amorphous phase of InGaZnO<sub>4</sub> (270 K/ps quench), O atom (bonded to 3 In and 1 Zn; 3.00 Å from the defect) at an O vacancy (charge +2; the missing O was bonded to 1 In, 1 Ga and 1 Zn; nearest metals Zn at 2.1 Å, In at 2.5 Å, Ga at 3.0 Å, Ga at 3.1 Å and Ga at 3.5 Å) by DFT-r2SCAN (remark: such values missed their lab check; a learned potential made the glass) -> ¹⁷O QCC (C_Q) 2.07 MHz, quadrupolar asymmetry 0.65